{"formula": "PF3 adsorbed on the Al/Ir-terminated IrAl(110) surface", "xc": "rev-vdW-DF2", "minimum adsorbate–surface P–Ir distance [Å]": 2.17, "longest F-P bond length in the adsorbate [Å]": 1.58}